LDA (VWN) gives Sb substituting for Si (next to 1 Mo, 5 Si and 4 W) in TaW2Mo2Si10 in I4/mmm (10% Sb) an electronic density of states near the Fermi level (within about 0.4 eV) of 0.261 states/eV per atom.
DFT (LDA) predicts that Mg3Y3AgCuZn in P-6 has an electronic density of states near the Fermi level (within about 0.4 eV) of 0.865 states/eV per atom.
DFT-r2SCAN predicts that CuZnAs (0001) in P-3m1 (slab thickness = 14.4 Å) has an electronic density of states near the Fermi level (within about 0.2 eV) of 0.402 states/eV per atom.
DFT (LDA) predicts that a neutral C interstitial in Mg6In2Ga in P-62m (27-atom cell, from the pure elements) (remark: doubtful: it includes the strain energy of another functional's geometry) has a formation enthalpy of 2.05 eV.
DFT-HSE06 predicts that B2AsP in P-4m2 has an energy at which optical absorption first reaches 10 per micrometre of 4.269 eV, an optical reflectivity at a wavelength of 589 nm of 24.46 %, an optical constant n at 589 nm of 2.957, an imaginary refractive index (589 nm) of 0.005, an optical constant n at 193 nm of 4.907 and an imaginary refractive index (193 nm) of 1.961.
PBEsol+D3(BJ) gives NaPSe3 (110) in C2/m (slab thickness = 12.0 Å) a calculated bandgap energy of 1.34 eV.
DFT-HSE06 gives a neutral V_{Sb} center (site 1 of 3) in In7P4Sb3 in P1 (28-atom simulation cell) a calculated occupied-unoccupied gap of 0.000 eV.
SOGGA gives a Ca_{La} center in MgLaPd2Ga in I-4m2 (1 in every 5 substituted) an electronic density of states near the Fermi level (within about 0.4 eV) of 0.551 states/eV per atom.
DFT-HSE06 predicts that NaLiTe (001) in Pnma (slab thickness = 8.3 Å) has an average nearest-neighbor distance of 2.812 Å, a vertical distance between the film's topmost and bottommost nuclei of 6.848 Å and a shortest interatomic distance of 2.651 Å.
DFT-r2SCAN predicts that InSnSb in P63mc has a lowest zone-center optical phonon frequency (negative if imaginary) of 45.59 1/cm.
DFT-r2SCAN predicts that an Al_{Ge} center in a sheet of GeO (germanium monoxide) (6.25% Al doping) has a total spin moment ms of the cell of 1 μ_B and a largest atomic spin magnetic moment of 0.097 μ_B.
DFT-r2SCAN predicts that a B_{Al} center in ordered In0.875Al0.125As0.375Sb0.625 in P3m1 (1 in every 4 substituted) has a substitution energy E_sub of 3.51 eV.
PBEsol+DMFT gives YMnPdSi2 in I-4m2 a long-time d-shell moment in the paramagnet (maximum over sites) of 1.444 μ_B, a largest instantaneous d-shell moment m_inst of 2.353 μ_B and an effective mass enhancement of 2.152.
DFT-HSE06 predicts that the (010) surface of CsZnInP2 in C2/m (8.3 Å film) has a calculated bandgap energy of 1.32 eV.
optB88-vdW gives Ge substituting for Sb (next to 3 Ag) in Ba2AgAuSb2 in P-6m2 (1 in 8) a substitution energy E_sub of 1.12 eV.
r2SCAN+SOC predicts that a neutral V_{Pd} center (site 6 of 7) in Pd11In5 in P2/m (In-rich limit, 32-atom supercell) (remark: doubtful: it includes the strain energy of another functional's geometry) has a formation enthalpy of 0.46 eV.